Calculated properties

| compound | space group | method | average volume per atom [Å^3/atom] |
|---|---|---|---|
| MgYPt2 intermetallic | P4/mmm | PBEsol | 18 |
| TiTa2W3 intermetallic | Cmm2 | HSE06 | 17 |